{"formula": "Sn2Zn3MgSi2N8", "sg": "C2", "case": "uniaxial strain ε = -1.2% along [100]", "xc": "PET-OMAD-S+D3(BJ) (machine-learned potential)", "cell volume per atom [Å³ per atom]": 12}